DFT results

Formula, Case, Method, Remark, Result
a-In–Ga–Zn–O with cation ratio In:Ga:Zn = 2:1:1, "In atom (with a share of the trapped electrons; neighbours O at 2.11, 2.18, 2.26 and 2.40 Å; nearest metal In at 3.18 Å; 1.63 Å from the defect) at an O vacancy (charge 0; the missing O was bonded to 2 In and 1 Ga; nearest metals In at 1.6 Å, In at 1.8 Å, In at 2.7 Å, Ga at 2.8 Å and Ga at 3.4 Å)", HSE06 on r2SCAN geometries, "such values missed their lab check, which had only other elements; a learned potential made the glass", QCC C_Q for In-115 -203 MHz; EFG asymmetry parameter η 0.27
a-In–Ga–Zn–O with cation ratio In:Ga:Zn = 4:2:3, "In atom (bonded to 5 O at 2.08 to 2.25 Å), non-defective cell, melt-quench realization 5", DFT (r2SCAN), "such values missed their lab check, which had only other elements; a learned potential made the glass", QCC C_Q for In-115 333 MHz; EFG asymmetry parameter η 0.35
amorphous In2O3 (a-In2O3), "In atom (bonded to 5 O and 1 H; to 5 O without the defect; 2.03 Å from the defect) at interstitial H (charge -1; as H on metal; nearest metals In at 1.8 Å, In at 2.0 Å, In at 2.5 Å, In at 3.3 Å and In at 3.7 Å)", HSE06 on r2SCAN geometries, "such values missed their lab check, which had only other elements; a learned potential made the glass; usually not the lowest form at this charge", QCC C_Q for In-115 -165 MHz
amorphous InGaZnO4 (cooled at 270 K/ps), "In atom (bonded to 6 O; 3.97 Å from the defect) at an O vacancy holding one H (charge -1; as H on metal; the missing O was bonded to 2 In and 2 Ga; nearest metals Ga at 2.1 Å, In at 2.4 Å, Ga at 2.4 Å, In at 2.8 Å and In at 3.2 Å)", LAK on r2SCAN geometries, "such values missed their lab check, which had only other elements; a learned potential made the glass; it may ionize in a larger cell; metals trap two of the electrons, and in HSE06 such forms are almost never as stable as charge +1; includes a lasting rearrangement of the glass", QCC C_Q for In-115 185 MHz
a-In–Ga–Zn–O with cation ratio In:Ga:Zn = 4:1:1, "In atom (with a share of the trapped electrons; neighbours O at 2.15, 2.18, 2.19 and 2.28 Å; nearest metal In at 2.81 Å; 3.21 Å from the defect) at interstitial H (charge -1; as a hydroxyl; nearest metals Ga at 2.3 Å, In at 2.4 Å, In at 2.6 Å, Zn at 2.7 Å and In at 2.7 Å)", LAK on r2SCAN geometries, "such values missed their lab check, which had only other elements; a learned potential made the glass; metals trap two of the electrons, and in HSE06 such forms are almost never as stable as charge +1", QCC C_Q for In-115 -248 MHz; EFG asymmetry parameter η 0.57
a-In–Ga–Zn–O with cation ratio In:Ga:Zn = 5:1:3, "In atom (bonded to 6 O; 3.65 Å from the defect) at interstitial H (charge -1; as a hydroxyl; nearest metals Zn at 2.4 Å, In at 2.6 Å, Zn at 2.6 Å, In at 2.7 Å and Zn at 2.9 Å)", DFT (r2SCAN), "such values missed their lab check, which had only other elements; a learned potential made the glass; it may ionize in a larger cell; metals trap two of the electrons, and in HSE06 such forms are almost never as stable as charge +1; includes a lasting rearrangement of the glass", QCC C_Q for In-115 -180 MHz; EFG asymmetry parameter η 0.69
a-In–Ga–Zn–O with cation ratio In:Ga:Zn = 10:1:1, "In atom (bonded to 6 O at 2.08 to 2.33 Å), non-defective cell, melt-quench realization 1", HSE06 on r2SCAN geometries, "such values missed their lab check, which had only other elements; a learned potential made the glass", QCC C_Q for In-115 -256 MHz
amorphous In-Zn-O with In:Zn = 1:3, "In atom (bonded to 5 O; 3.90 Å from the defect) at an O vacancy (charge +2; the missing O was bonded to 2 In and 2 Zn; nearest metals In at 2.2 Å, Zn at 2.5 Å, Zn at 2.5 Å, In at 2.7 Å and In at 3.2 Å)", HSE06 on r2SCAN geometries, "such values missed their lab check, which had only other elements; a learned potential made the glass", QCC C_Q for In-115 -90 MHz